Relaxed structures from a DFT study of interstitial Au in Ge4SeS3 (P-1)

They can include metastable forms and reference structures, such as a clean host or a free molecule. Learned potentials proposed many of the starting structures, and made any amorphous part.

A periodic cell (AuGe32S24Se8, atomic moments summing to 0.6 μB), relaxed in r2SCAN+rVV10:
65
Lattice="2.3529 -11.3034 -0.0003 -11.5463 -0.0593 -0.0006 -3.515 2.8268 -10.6645" pbc="T T T"
Au -6.567 0.134 -10.433
Ge -6.831 -7.472 -9.39
Ge -1.169 -7.431 -9.375
Ge -8.195 -1.812 -9.397
Ge -10.369 -4.683 -9.338
Ge -4.491 -4.66 -9.296
Ge -2.201 -1.865 -9.343
Ge -11.392 0.919 -9.319
Ge -4.89 1.414 -9.172
S -9.211 -7.946 -9.085
S -6.902 -5.038 -9.074
S -4.589 -2.238 -9.065
S -8.513 0.593 -9.062
S -3.568 -7.665 -9.038
S -12.73 -5.027 -9.041
S -10.561 -2.305 -9.042
S -13.808 0.479 -8.987
S -9.767 -5.098 -7
Se -6.401 -7.813 -6.886
Se -0.572 -7.818 -6.906
S -4.034 -4.99 -6.923
Se -7.563 -2.143 -6.936
S -10.977 0.565 -6.918
S -5.098 0.647 -6.912
Se -1.794 -2.167 -6.843
Ge -9.598 -7.504 -6.73
Ge -3.895 -7.392 -6.68
Ge -7.394 -4.674 -6.721
Ge -1.643 -4.689 -6.667
Ge -10.823 -1.842 -6.673
Ge -5.021 -1.793 -6.743
Ge -8.582 0.95 -6.689
Ge -2.722 0.966 -6.595
Ge -11.013 -3.978 -4.133
Ge -9.929 -9.557 -3.962
Ge -4.208 -9.477 -3.955
Ge -7.711 -6.802 -3.96
Ge -1.905 -6.769 -4.035
Ge -5.375 -3.876 -3.983
Ge -8.897 -1.134 -4.013
Ge -3.129 -1.062 -4.016
Se -10.942 -6.48 -3.756
S -2.957 -3.492 -3.751
Se -12.172 -0.787 -3.76
Se -6.407 -0.709 -3.771
S -1.818 -9.139 -3.686
Se -5.2 -6.387 -3.723
S -8.682 -3.548 -3.739
S -7.557 -9.2 -3.644
S 0.049 -3.571 -1.746
S -3.583 -0.59 -1.666
S -4.649 -9.168 -1.571
S 1.123 -9.172 -1.589
S -8.091 -6.363 -1.588
S -2.294 -6.328 -1.611
Ge -2.232 -4.004 -1.583
S -5.865 -3.498 -1.63
S -9.277 -0.735 -1.623
Ge -8.238 -3.93 -1.354
Ge -7.042 -9.609 -1.279
Ge -1.283 -9.495 -1.319
Ge -11.63 -1.19 -1.309
Ge -5.959 -1.059 -1.297
Ge -10.46 -6.811 -1.232
Ge -4.716 -6.739 -1.217
